| formula | case | method | remark | result |
|---|---|---|---|---|
| In-Ga-Zn oxide (amorphous, 2:1:3 metal atomic ratio) | O atom (neighbours Zn at 2.06 Å (which has 6 O), In at 2.10 Å (5 O), Zn at 2.11 Å (5 O), In at 2.37 Å (6 O)), quenched structure 2, no defects, broadening of 1 eV, energy axis shifted so the ZnO peak matches experiment | r2SCAN with a full core hole | not checked against measurements; a learned potential made the glass | σ_peak (O K-edge absorption, 1st of 2 peaks) 0.89 Mb; σ_abs at O K-edge peak 2 of 2 0.65 Mb |
| a-In-Ga-O (cation ratio In:Ga = 2:1) | O atom (neighbours Ga at 1.89 Å (which has 5 O), Ga at 1.98 Å (5 O), In at 2.12 Å (5 O)), quenched structure 6, no defects, broadening of 1 eV, energy axis shifted so the ZnO peak matches experiment | r2SCAN with half a core hole | not checked against measurements; a learned potential made the glass | σ_peak (O K-edge absorption, 1st of 2 peaks) 1.16 Mb; σ_abs at O K-edge peak 2 of 2 1.05 Mb |
| a-Ga-Zn-O (cation ratio Ga:Zn = 1:1) | O atom (neighbours Ga at 1.88 Å (which has 4 O), Ga at 1.88 Å (4 O), Ga at 1.97 Å (5 O)), quenched structure 5, no defects, broadening of 1 eV, energy axis shifted so the ZnO peak matches experiment | LAK with a full core hole on r2SCAN geometries | not checked against measurements; a learned potential made the glass | X-ray absorption cross section at the single peak of the oxygen K edge 1.49 Mb |
| amorphous In-Ga-Zn oxide (In:Ga:Zn = 2:3:1) | O atom (neighbours Ga at 1.82 Å (which has 4 O), Ga at 1.93 Å (5 O), In at 2.19 Å (5 O), Zn at 2.31 Å (5 O); 2.58 Å from the defect) at an O vacancy (charge +2; the missing O was bonded to 2 In, 1 Ga and 1 Zn; nearest metals In at 2.3 Å, Zn at 2.3 Å, In at 2.9 Å, Ga at 2.9 Å and Ga at 3.4 Å), 1 eV broadening, energy scale calibrated to ZnO's measured peak | r2SCAN with a full core hole | not checked against measurements; a learned potential made the glass | σ_peak (O K-edge absorption, 1st of 2 peaks) 0.98 Mb; σ_abs at O K-edge peak 2 of 2 0.94 Mb |
| a-Ga-Zn-O (cation ratio Ga:Zn = 5:1) | O atom (neighbours Ga at 1.80 Å (which has 4 O), Zn at 1.92 Å (4 O), Ga at 1.93 Å (5 O)), quenched structure 6, no defects, broadening of 1 eV, energy axis shifted so the ZnO peak matches experiment | r2SCAN with a full core hole | not checked against measurements; a learned potential made the glass | σ_peak (O K-edge absorption, 1st of 3 peaks) 0.99 Mb; σ_abs at O K-edge peak 2 of 3 1.00 Mb; O K-edge XANES peak cross-section (peak 3 of 3) 0.54 Mb |
| a-In-Zn-O (cation ratio In:Zn = 1:2) | O atom (neighbours Zn at 2.04 Å (which has 4 O), In at 2.11 Å (5 O), In at 2.19 Å (5 O), In at 2.33 Å (6 O)), quenched structure 2, no defects, broadening of 1 eV, energy axis shifted so the ZnO peak matches experiment | LAK with a full core hole on r2SCAN geometries | not checked against measurements; a learned potential made the glass | σ_peak (O K-edge absorption, 1st of 2 peaks) 0.99 Mb; σ_abs at O K-edge peak 2 of 2 0.72 Mb |
| a-In-Zn-O (cation ratio In:Zn = 1:1) | O atom (neighbours Zn at 1.92 Å (which has 4 O), In at 2.10 Å (5 O), In at 2.11 Å (6 O)), quenched structure 5, no defects, broadening of 1 eV, energy axis shifted so the ZnO peak matches experiment | r2SCAN with half a core hole | not checked against measurements; a learned potential made the glass | σ_peak (O K-edge absorption, 1st of 3 peaks) 0.77 Mb; σ_abs at O K-edge peak 2 of 3 1.01 Mb; O K-edge XANES peak cross-section (peak 3 of 3) 0.98 Mb |
| a-In-Ga-O (cation ratio In:Ga = 1:2) | O atom (neighbours Ga at 1.91 Å (which has 5 O), Ga at 1.93 Å (4 O), In at 2.21 Å (6 O), In at 2.35 Å (5 O); 2.06 Å from the defect) at an O vacancy (charge +2; the missing O was bonded to 1 In and 2 Ga; nearest metals In at 1.9 Å, Ga at 2.0 Å, Ga at 2.1 Å, In at 3.3 Å and In at 3.4 Å), spectrum broadened by 1 eV, photon energies calibrated using the experimental ZnO peak | r2SCAN with a full core hole | not checked against measurements; a learned potential made the glass; includes a lasting rearrangement of the glass | σ_peak (O K-edge absorption, 1st of 2 peaks) 1.32 Mb; σ_abs at O K-edge peak 2 of 2 0.85 Mb |
| a-In-Zn-O (cation ratio In:Zn = 1:3) | O atom (neighbours Zn at 1.95 Å (which has 4 O), Zn at 1.97 Å (4 O), Zn at 2.01 Å (4 O), In at 2.28 Å (5 O)), quenched structure 5, no defects, broadening of 1 eV, energy axis shifted so the ZnO peak matches experiment | r2SCAN with half a core hole | not checked against measurements; a learned potential made the glass | σ_peak (O K-edge absorption, 1st of 3 peaks) 1.00 Mb; σ_abs at O K-edge peak 2 of 3 0.96 Mb; O K-edge XANES peak cross-section (peak 3 of 3) 0.82 Mb |
| low-density a-InGaZnO4 model with ρ = 4.75 g·cm⁻³ | O atom (neighbours In at 2.06 Å (which has 5 O), In at 2.09 Å (5 O), In at 2.13 Å (6 O)), sample from quench run 3, no defects, structurally rearranged to lower energy, line broadening of 1 eV, absolute energy scale set by the measured peak of ZnO | LAK with a full core hole on r2SCAN geometries | not checked against measurements; a learned potential made the glass | σ_peak (O K-edge absorption, 1st of 3 peaks) 0.98 Mb; σ_abs at O K-edge peak 2 of 3 0.54 Mb; O K-edge XANES peak cross-section (peak 3 of 3) 0.67 Mb |
| a-Ga-Zn-O (cation ratio Ga:Zn = 1:5) | O atom (of a hydroxyl; neighbours Zn at 2.01 Å (which has 4 O), Zn at 2.06 Å (4 O), Zn at 2.10 Å (4 O); H at 0.968 Å; 0.97 Å from the defect) at interstitial H (charge +1; as a hydroxyl; nearest metals Zn at 2.6 Å, Zn at 2.6 Å, Zn at 2.7 Å, Zn at 3.1 Å and Ga at 3.4 Å), spectrum broadened by 1 eV, photon energies calibrated using the experimental ZnO peak | LAK with a full core hole on r2SCAN geometries | not checked against measurements; a learned potential made the glass; includes a lasting rearrangement of the glass | σ_peak (O K-edge absorption, 1st of 3 peaks) 1.39 Mb; σ_abs at O K-edge peak 2 of 3 0.76 Mb; O K-edge XANES peak cross-section (peak 3 of 3) 0.57 Mb |
| a-In-Zn-O (cation ratio In:Zn = 1:5) | O atom (of a hydroxyl; neighbours Zn at 1.97 Å (which has 4 O), Zn at 2.01 Å (4 O), Zn at 2.06 Å (4 O); H at 1.006 Å; 1.01 Å from the defect) at interstitial H (charge +1; as a hydroxyl; nearest metals Zn at 2.2 Å, Zn at 2.3 Å, Zn at 2.4 Å, Zn at 2.5 Å and Zn at 2.6 Å), spectrum broadened by 1 eV, photon energies calibrated using the experimental ZnO peak | r2SCAN with a full core hole | not checked against measurements; a learned potential made the glass | X-ray absorption cross section at the single peak of the oxygen K edge 1.38 Mb |
| a-In-Ga-O (cation ratio In:Ga = 3:1) | O atom (neighbours Ga at 1.92 Å (which has 4 O), Ga at 2.00 Å (5 O), In at 2.32 Å (6 O), In at 2.34 Å (6 O); 2.5 Å from the defect) at an O vacancy (charge +2; the missing O was bonded to 3 In and 1 Ga; nearest metals In at 2.0 Å, In at 2.0 Å, Ga at 2.2 Å, In at 2.6 Å and Ga at 3.7 Å), spectrum broadened by 1 eV, photon energies calibrated using the experimental ZnO peak | LAK with a full core hole on r2SCAN geometries | not checked against measurements; a learned potential made the glass | σ_peak (O K-edge absorption, 1st of 2 peaks) 1.20 Mb; σ_abs at O K-edge peak 2 of 2 0.75 Mb |
| In-Ga-Zn oxide (amorphous, 1:4:1 metal atomic ratio) | O atom (neighbours Ga at 1.84 Å (which has 4 O), Ga at 1.87 Å (4 O), Ga at 2.13 Å (6 O)), quenched structure 8, no defects, broadening of 1 eV, energy axis shifted so the ZnO peak matches experiment | LAK with a full core hole on r2SCAN geometries | not checked against measurements; a learned potential made the glass | σ_peak (O K-edge absorption, 1st of 4 peaks) 1.15 Mb; σ_abs at O K-edge peak 2 of 4 0.79 Mb; O K-edge XANES peak cross-section (peak 3 of 4) 0.68 Mb; σ_peak (O K-edge, peak 4 of 4) 0.38 Mb |
| Ga2O3 (amorphous) | O atom (neighbours Ga at 1.86 Å (which has 5 O), Ga at 1.86 Å (4 O), Ga at 1.89 Å (5 O)), quenched structure 8, no defects, broadening of 1 eV, energy axis shifted so the ZnO peak matches experiment | r2SCAN with a full core hole | not checked against measurements; a learned potential made the glass | σ_peak (O K-edge absorption, 1st of 3 peaks) 1.20 Mb; σ_abs at O K-edge peak 2 of 3 1.00 Mb; O K-edge XANES peak cross-section (peak 3 of 3) 0.85 Mb |
| amorphous Ga-Zn oxide (Ga:Zn = 2:1) | O atom (neighbours Ga at 1.80 Å (which has 4 O), Ga at 1.81 Å (4 O), Zn at 2.01 Å (4 O)), defect-free, quenched sample 3, 1 eV broadening, energy scale calibrated to ZnO's measured peak | r2SCAN with a full core hole | not checked against measurements; a learned potential made the glass | σ_peak (O K-edge absorption, 1st of 3 peaks) 1.10 Mb; σ_abs at O K-edge peak 2 of 3 1.08 Mb; O K-edge XANES peak cross-section (peak 3 of 3) 0.42 Mb |